Calculations on CCCC_ad → 2 C2_ad on Mo(110) with rev-vdW-DF2 (remark: this method missed its lab check) yield a barrier height from the adsorbed reactant to the transition state of 0.56 eV. With optB88-vdW//rev-vdW-DF2, we obtain for CH3C(O)2CHC(CH3)O* → CH3C(CH)O* + CH3C(O)O* on Ru(0001) (remark: the same calculation in rev-vdW-DF2 missed its lab check) a barrier height from the adsorbed reactant to the transition state of 0.28 eV.